[r²SCAN+rVV10] amorphous phase of Zr2Al2O7, reaction Al-O + H2 → Al-H + H-O of one molecule with one Al-O bond, one low-TS site: 1.81 Å Al–O bond, target Al with 5 O nearest neighbours, departing O with 1 Al and 2 Zr nearest neighbours at angles of 101° and 125° to the bond, after reaction (product) (remark: a learned potential made the glass; other bonds change too; the attacked bond doesn't fully break): partial charge of the attacked aluminum from Bader analysis = 2.51 e, partial charge (Bader) on the leaving O = -1.41 e, Bader charge of the molecule's attacking hydrogen = -0.75 e, Bader charge of the transferred hydrogen = 0.64 e
[r²SCAN+rVV10] amorphous phase of LaAlO3, reaction Al-O + H2 → Al-H + H-O of one molecule with one Al-O bond, product, representative 1.78 Å bond, attacked Al with 4 O neighbours, leaving O with 2 Al + 1 La neighbours at 114° and 122° to the bond (remark: a learned potential made the glass; other bonds change too): partial charge of the attacked aluminum from Bader analysis = 2.43 e, partial charge (Bader) on the leaving O = -1.48 e, Bader charge of the molecule's attacking hydrogen = -0.71 e, Bader charge of the transferred hydrogen = 0.59 e